Calculated properties

CaZrSi (space group P4/nmm, #129) was studied in r²SCAN, where its V/N equals 24.5 Å³ per atom.
Within r2SCAN+U, YCoMnO₅ (space group P-1, #2) is found to have a V/N of 11.4 Å³ per atom.